Computed values

formula; case; theory; remark; effective activation Gibbs energy at 25 °C (maximum rise above the lowest preceding minimum, reactants included) [kJ mol⁻¹]
the aqueous cleavage of the Si-Si bond of SiH2(OH)-Si(SiH3)(GeH3)2 (a cluster model of SiGe) by HF; 3 further explicit waters, etchant at 1 mol/L, an alternative to the lowest path found, associative path; r2SCAN-D4/SMD//B3LYP-D4; this method missed its lab check; 66.6